DFT results

formula	system	theory	remark	result
Se substituted for the threefold N of a dangling bond backed by two Si and one Ga, near the interface of Si3N4 with the polar faces of Al0.25Ga0.75N	a-Si3N4, 1.3 Å from interface 1 on metal-polar Al0.25Ga0.75N(0001)	r2SCAN	one site in one model; one charge is only metastable; the glass itself may hold the carrier; the same calculation in HSE06 missed its lab check	transition level above valence band of Al0.25Ga0.75N (+1/0) 0.73 eV
decomposition of surface-bound SiCl4 to surface-bound SiCl3 and Cl on Si-terminated PtSi(011) (b < a < c) bearing an Pt precoverage of 10.1 per nm²	A = 1.58 nm²	RPBE//rev-vdW-DF2	the surface itself rearranges; an adsorbed state may be short-lived	reverse activation barrier from the separately adsorbed products 1.67 eV
reaction Ir(CH2CHCHCH2)(Cp)* → Ir(CH2CHCHCH2)* + (Cp)* on Ir(111) precovered with 5.6 NH per nm²	A = 1.61 nm²	rev-vdW-DF2	this method missed its lab check on clean surfaces' barriers; the layer has a lower arrangement that the search missed; counts from the reactant's rearranged layer; the top may be too high, as its layer is in a higher form than the reactant's; the search may have missed a lower arrangement of the layer; DFT didn't follow the whole path; it binds differently on the clean surface; the clean surface's value is doubtful	energy of the transition state less that on the clean surface, both relative to the gas 1.77 eV
zinc-doped germanium (Fd-3m) with a substitutional dopant concentration of 6.8×10²⁰ cm⁻³ (1.56 at.%)	periodically doped with neutral impurities, r2SCAN cell parameters from before doping, excluding SOC, CB edge read at the L point	HSE06 on r2SCAN geometries	this method missed its lab check; the band edge that is followed isn't the host's outermost in this method	computed change in the band gap on doping (between the host-like band edges) -0.161 eV